{"formula": "AuAg", "sg": "P-3m1", "xc": "r2SCAN+rVV10", "remark": "doubtful", "mean density of states in a window of roughly ±0.4 eV centred on E_F [states/eV per atom]": 0.323}
{"formula": "triclinic Cu₅Pt₄Ge(0 0 1) slab", "sg": "P-1, No. 2", "case": "d_slab = 11.5 Å", "xc": "DFT-PBEsol", "WF [eV]": 5.06}
{"formula": "monoclinic VTi₂WC₄(0 1 0) slab", "sg": "C2/m, No. 12", "case": "d_slab = 6.0 Å", "xc": "HSEsol", "mean density of states in a window of roughly ±0.2 eV centred on E_F [states/eV per atom]": 0.394}
{"formula": "cubic potassium fluorogermanate(1 1 1) slab", "case": "d_slab = 14.2 Å", "xc": "PBEsol+D3(BJ)", "conduction band minimum below the vacuum level [eV]": 1.74}
{"formula": "tetragonal AgZn₃Cu₂Y₆", "sg": "I4mm, No. 107", "xc": "DFT-PBEsol", "calculated energy band gap [eV]": 0.00}
{"formula": "monoclinic PdTi₅Sb₂", "sg": "C2/c, No. 15", "case": "niobium incorporated on the titanium sublattice (NbTi) (6-fold site), site fraction 1/20", "xc": "DFT-r2SCAN", "cell parameter a [Å]": 11.68, "b [Å]": 10.45, "c lattice constant [Å]": 5.217, "⟨d⟩ from the doped site to its 6 NNs [Å]": 2.722, "ΔV_atom/V_atom [%]": 0.272}
{"formula": "orthorhombic AgPtY", "sg": "Cmcm, No. 63", "xc": "DFT-PBEsol", "remark": "without LO-TO splitting", "highest phonon wavenumber at q = 0 (without LO–TO splitting) [cm^-1]": 183}
{"formula": "triclinic AlPd₅Ag", "sg": "P1, No. 1", "xc": "EAM (force field)", "bulk modulus K [GPa]": 157}
{"formula": "triclinic RbCN₅O₂", "sg": "P1, No. 1", "case": "strontium incorporated on the rubidium sublattice (SrRb), site fraction 1/4", "xc": "DFT-HSE06", "remark": "doubtful: it includes the strain energy of another functional's geometry", "substitution energy E_sub [eV]": -1.89}
{"formula": "tetragonal NiPdFe", "sg": "I4mm, No. 107", "xc": "DFT (LDA)", "mean density of states in a window of roughly ±0.2 eV centred on E_F [states/eV per atom]": 0.792, "mean Fermi speed [10⁵ m/s]": 3.883, "spin polarisation in the vicinity of the Fermi level [%]": -54.57, "maximum local spin moment [μB]": 2.724}
{"formula": "tetragonal ordered Ba₀.₇₅Ca₀.₂₅F₂", "sg": "I4/mmm, No. 139", "case": "neutral barium-site vacancy (VBa) (site 1 of 2), 24-atom supercell, referenced to the pure elements", "xc": "WC", "formation energy E_f [eV]": 13.76}
{"formula": "tetragonal Hf₄ON₄", "sg": "I4/m, No. 87", "xc": "DFT-r2SCAN", "E_f [eV/atom]": -2.26}
{"formula": "orthorhombic Sc₂YGdO₆", "sg": "Pmn2₁, No. 31", "xc": "optB88-vdW+U", "orientationally averaged effective hole mass (harmonic average) [m_e]": 0.993, "maximum local spin moment [μB]": 6.840}
{"formula": "MoSi2-type AlAu₂(1 0 0) slab", "sg": "I4/mmm, No. 139", "case": "d_slab = 6.7 Å", "xc": "vdW-DF-cx", "WF [eV]": 4.33}
{"formula": "Ir2Rh9Pt", "sg": "P4/mmm", "xc": "DFT-r2SCAN", "mean density of states in a window of roughly ±0.4 eV centred on E_F [states/eV per atom]": 1.260}
{"formula": "orthorhombic ordered Mg₀.₅Zn₀.₅Al₂O₄", "sg": "Amm2, No. 38", "xc": "DFT-HSE06", "calculated energy band gap [eV]": 5.99}
{"formula": "tetragonal Nb₂TiZr₂N₅(1 1 0) slab", "sg": "I4mm, No. 107", "case": "d_slab = 4.4 Å", "xc": "DFT-HSE06", "mean density of states in a window of roughly ±0.2 eV centred on E_F [states/eV per atom]": 0.393}
{"formula": "rhombohedral Y₃N₂", "sg": "R-3m, No. 166", "case": "neutral yttrium-site vacancy (VY) (3-fold site), calculated in a cell of 35 atoms", "xc": "DFT-HSE06", "mean density of states in a window of roughly ±0.4 eV centred on E_F [states/eV per atom]": 0.433}
{"formula": "rhombohedral Zr₂Hf₄C₅", "sg": "R-3m, No. 166", "case": "scandium incorporated on the hafnium sublattice (ScHf) (site 1 of 2), site fraction 1/12", "xc": "DFT-PBEsol", "mean density of states in a window of roughly ±0.4 eV centred on E_F [states/eV per atom]": 0.338}
{"formula": "tetragonal USiSe", "sg": "I4/mmm, No. 139", "case": "neutral selenium self-interstitial (Seᵢ), 30-atom supercell, referenced to the pure elements", "xc": "DFT-PBEsol", "formation energy E_f [eV]": 0.11}
{"formula": "trigonal Pd₆SiSb₂", "sg": "P31m, No. 157", "case": "bismuth incorporated on the antimony sublattice (BiSb), site fraction 1/12", "xc": "rMS-RPBEl", "remark": "doubtful: it includes the strain energy of another functional's geometry", "substitution energy E_sub [eV]": 0.68}
{"formula": "monoclinic Cs₅H₄Br", "sg": "C2/m, No. 12", "case": "neutral hydrogen-site vacancy (VH) (site 2 of 2), 30-atom supercell, referenced to the pure elements", "xc": "DFT-HSE06", "remark": "doubtful: it includes the strain energy of another functional's geometry", "formation energy E_f [eV]": 0.78}
{"formula": "BeHgS2", "sg": "I-42d", "case": "Ag substituting for Be, 1 in 8", "xc": "WC", "calculated max. energy gap near E_F [eV]": 1.030, "calculated highest occupied to lowest unoccupied eigenvalue gap [eV]": 0.000}
{"formula": "Zn2SnGeAs4", "sg": "I-4", "case": "(100) surface, 8.6 Å film", "xc": "DFT-r2SCAN", "surface energy σ [J m⁻²]": 0.91}